Calculated properties

2H-stacked WS2 (P63/mmc) in which vanadium substitutes for 4.17% of the tungsten atoms (impurity density 7.7×10²⁰ cm⁻³) (bulk layered structure, periodically repeated neutral impurities, r2SCAN+rVV10 lattice of the pure host, spin-orbit coupling not included) was studied in HSE06 on r2SCAN+rVV10 geometries (remark: not checked against measurements), where its mean energy of the V d level in the conduction band (above the valence band edge) equals 2.17 eV, its bottom of the V d level in the conduction band (above the valence band edge) equals 2.09 eV, its top of the V d level in the conduction band (above the valence band edge) equals 2.25 eV, its filling of the V d level in the conduction band equals 0.0 % and its share on V of the V d level in the conduction band equals 26 %.